Formula, Space group, Case, Functional, Remark, Result
Hhfac adsorbed on Ir(100), -, Hhfac: hexafluoroacetylacetone (enol), rev-vdW-DF2, -, closest O(ads)–Ir(surf) contact 2.08 Å; closest C(ads)–Ir(surf) contact 2.08 Å; longest intra-adsorbate O-C bond length 1.44 Å; maximum C-C bond length within the adsorbate 1.53 Å; longest intra-adsorbate C-F bond length 1.36 Å
gaseous MnCp(CO)(PH3), -, name: carbonyl(cyclopentadienyl)(phosphine)manganese, B2GP-PLYP-D3(BJ)//ωB97X-D3(BJ), a ground state's spin is unsure; spin-contaminated, relative electronic energy of the quintet state (triplet = 0) 0.56 eV
NiSi2, Fm-3m, "dissolved Be, rich limits set by the pure elements or spontaneous vacancies, ignoring other compounds", r2SCAN, this method missed its lab check; this route is in doubt, "activation energy for Si-vacancy-mediated diffusion at equilibrium under Ni-rich conditions, referenced to the most stable site 1.68 eV; Q (V_Si mechanism, equilibrium, Si-rich, from the most stable site) 1.85 eV"
(0001)-oriented wurtzite-type ZnO between Hf(0001) electrodes at zero bias, -, "8 cation layers, hexagonal close-packed Hf strained to fit the film, single ferroelectric domain", r²SCAN+rVV10, not checked against measurements, average out-of-plane polar cation–anion displacement in the bulk 0.63 Å
N on O's site in amorphous Ga-Zn oxide (Ga:Zn = 1:5), -, mean over 5 sites with 4 Zn around the replaced O, HSE06, "a learned potential made the glass; not checked against measurements, and a related check on crystals missed; a single hole may be bound too weakly", effective correlation energy U 0.21 eV
interstitial H near the interface of SiO2 on Si0.75Ge0.25(110) strained to Si, -, "4.3 Å into the amorphous SiO2 from interface 1, bonded to 1 Si at charge +1, bonded to 1 Si at charge -1, Fermi level at the VBM of Si0.75Ge0.25, against H2 molecules", HISS, one site in one model; not checked against measurements, defect formation energy E_f for q = 0 2.31 eV
amorphous phase of In-Ga-Zn-O with 1:4:1 cation stoichiometry, -, "In atom (with a share of the trapped electrons; neighbours O at 2.08, 2.12, 2.18, 2.54 and 2.60 Å; nearest metal Ga at 3.01 Å; 1.94 Å from the defect) at an O vacancy (charge 0; the missing O was bonded to 1 In and 2 Ga; nearest metals Ga at 1.3 Å, In at 1.9 Å, Ga at 2.0 Å, Zn at 3.3 Å and Ga at 3.4 Å)", r2SCAN, "such values missed their lab check, which had only other elements; a learned potential made the glass", ¹¹⁵In NQCC (C_Q) -158 MHz; asymmetry parameter of the nuclear quadrupole interaction 0.85
"yttrium-doped Hf0.5Zr0.5O2 in the polar Pca2_1 phase, Y on 12.5% of cation sites with compensating V_O on 3.12% of O sites", -, "film constrained in plane to the (001) net of the polar phase, biaxially strained by +2%, own lowest-energy orientation, alloy modeled by one Hf14Zr14Y4O62 SQS", PBEsol, not checked against measurements, shortest pseudocubic lattice parameter 5.014 Å; second-longest pseudocubic lattice parameter 5.174 Å; longest pseudocubic lattice parameter 5.350 Å
amorphous InGaZnO4, -, metal atom (of those within 4 Å) whose 1s level changes most at an O vacancy (charge +2), r²SCAN ΔSCF, "not checked against measurements; a learned potential made the glass; without the cell's charged background, about 0.2 eV higher per unit of positive charge; some sites include a lasting rearrangement of the glass", mean Zn 2p binding energy of the 23 sites bound to 4 O minus that of all Zn atoms in the defect-free film 0.35 eV
Si2H6 on Ni/Si-terminated NiSi(111) + 1.3 iPr-amd/nm² precoverage, -, "1.54 nm² cell, iPr-amd: N,N'-diisopropylacetamidinate", rev-vdW-DF2, an adsorbed state may be short-lived, longest intra-adsorbate Si-H bond length 1.50 Å; d(Si–Si) in the adsorbate 2.35 Å
substitutional F at the O site in a-InGaZnO with In:Ga:Zn = 1:3:6, -, -, r2SCAN, "a learned potential made the glass; not checked against measurements; some of its traps are shallow in r2SCAN, and may ionise in a larger cell", standard deviation of the ε(+1/-1) transition level across defect sites 0.21 eV
an extra Ni atom in amorphous SiOₓ with x = 1.5, -, mean over cells' lowest sites, DD-PBE0 on r²SCAN geometries, not checked against measurements; the glass is a bond-switching model; this method may prefer other sites, (+2/+1) thermodynamic transition level above the valence band edge 0.98 eV; (+1/0) thermodynamic transition level above the valence band edge 2.55 eV
a-LaAlO3, -, "one H2O molecule, at the minimum-energy site of one simulation cell, centre 2.28 Å from the closest atom of the guest-free glass, closest contact H···O = 1.51 Å", r²SCAN+rVV10, "not checked against measurements; a learned potential made the glass; for the intact gas, which may also react with the glass; a structure isn't fully relaxed", "incorporation energy E_inc (free-gas reference, negative means bound) -1.20 eV; E_sol(with ZPE) − E_sol(without ZPE) 0.09 eV"
4H-silicon carbide, -, "Mg-O pair (Mg_Si–O_C), 4H polytype, charge -1, spin 1/2, on the hexagonal site of C and the quasi-cubic site of Si, about Cs symmetry, nucleus: Si with 4 C at 1.89 to 1.90 Å, 2.7 Å from the atom with the most spin", r²SCAN on HSE06 geometries, the isotropic part lacks core polarization, A_iso(²⁹Si) -35.3 MHz; b(²⁹Si) (A∥ = a + 2b) -1.68 MHz
α-gallium(III) nitride, -, "Be-Zn pair (Be_Ga–Zn_Ga), charge -1, spin 1/2, about C1 symmetry, nucleus: N with 1 Be at 1.81 Å, 2 Ga at 1.95 to 1.96 Å and 1 Zn at 2.30 Å, with the most spin", HSE06, -, principal component of A(¹⁴N) with the smallest absolute value -9.98 MHz; ¹⁴N A-tensor eigenvalue of intermediate magnitude -10.4 MHz; principal ¹⁴N hyperfine coupling constant of largest magnitude 85.8 MHz; core-polarization correction to the ¹⁴N Fermi-contact hyperfine coupling -32.6 MHz
In_Al point defect close to the interface of amorphous Al2O3 on amorphous InGaZn4O7, -, "z = 0.3 Å into a-Al2O3 (z = 0 at interface 2), bonding neighbors: 4 O", TASK, one site in one model; shallow levels aren't counted, stable charge state q for any EF in the a-InGaZn4O7 gap 0.00 e
subsurface interstitial F under the Nb(110) surface, -, "1.6 F atoms/nm², most stable site 2.15 to 4.3 Å deep", RPBE on rescaled rev-vdW-DF2 geometries, the same calculation in rev-vdW-DF2 missed its lab check on pure metals, ΔE_abs(F) vs. HF(g) − ½ H2(g) (< 0 exothermic) 1.29 eV; energy difference ΔE with respect to F at the surface adsorption site 3.00 eV
SiClCH3* → SiCH3* + Cl* on Co/Si-terminated CoSi2(110), -, -, optB88-vdW//rev-vdW-DF2, the same calculation in rev-vdW-DF2 missed its lab check, activation barrier relative to the adsorbed reactant 0.33 eV
"hydroxylated monoclinic HfO2(001), with 7.6 bridging OH per nm²", -, "F atom (bonded to Hf of the surface) of reacted HF (split into F (on Hf) and H (on O)), coverage 0.95 per nm²", r²SCAN ΔSCF on r²SCAN+rVV10 geometries, not checked against measurements; other products may be lower, F 1s binding energy minus that of F bonded to H in gaseous HF -5.31 eV; initial-state contribution to the F 1s core-level shift relative to F bonded to H in gas-phase HF -1.72 eV; core-hole screening part of the F 1s CLS relative to F bonded to H in an isolated HF molecule -3.59 eV
RuAl(110) at a terrace F density of 1.0 per nm², -, "etch step *RuF + *F → RuF2(g) (the Ru is an adatom, and takes F from the terrace), 1.00 nm² supercell", transition-state theory on rev-vdW-DF2//r²SCAN+rVV10, not checked against measurements; its electronic state is in doubt; r2SCAN+rVV10's magnetism here may be an artefact; the products lie above the transition state, log10 of the first-order rate constant k (s⁻¹) for crossing the barrier at 25 °C -3.9; log10 of the first-order rate constant k (s⁻¹) for crossing the barrier at 250 °C 3.1; log10 of the first-order rate constant k (s⁻¹) for crossing the barrier at 600 °C 6.7
wurtzite AlN, P63mc, "Ta on Al's site, charge -1, spin 3/2, about Cs symmetry, nucleus: N with 3 Al at 1.82 to 1.86 Å and 1 Ta at 2.08 Å, 2.08 Å from the atom with the most spin, mean of 2 alike", DD-PBE0 on HSE06 geometries, "sensitive to the k-mesh; the sign means little, as η is near 1", ¹⁴N quadrupole coupling constant e²qQ/h 0.20 MHz
hexagonal lanthana, P-3m1, "C-for-O substitution (C_O), net magnetization 1 μB (q = -1), 0 μB (q = -2)", HSE06, "such barriers missed their lab check, and real ones can be far lower", "Eb,n (classical, CC diagram, q = -1 before capture) 0.28 eV; Marcus-theory energy barrier to electron capture, initial charge -1 0.27 eV"
La_Hf point defect close to the interface of amorphous HfO2 on amorphous InGaZn4O7, -, "z = 0.8 Å into a-HfO2 (z = 0 at interface 1), bonding neighbors: 5 O", r2SCAN, one site in one model; involves a charge at which the stack's own anions bond to each other; the same calculation in HSE06 missed its lab check, (+1/-1) charge transition level above the VBM of amorphous InGaZn4O7 0.81 eV
[Fe(H2O)6]^3+ + C8H4O4^2- = [Fe(C8H4O4)(H2O)4]^+ + 2 H2O (aqueous), -, "ligand, in any protonation state: phthalate", ωB97M-V/SMD//B3LYP-D4 with 12 explicit outer waters, this method missed its lab check; the method's mean absolute error on like measurements is 2.5 log units, common logarithm of the equilibrium binding constant at 25 °C 7.6; standard Gibbs free energy change for the reaction at 25 °C -43.4 kJ mol⁻¹